{"compound": "CaRh2Si2", "space_group": "I4/mmm", "method": "r2SCAN", "crystal density [g/cc]": 6.05, "signed distance to the hull of all other phases (positive above) [meV per atom]": -115, "atomisation energy per atom [eV per atom]": 5.50, "N(E_F) [per eV per atom]": 0.28}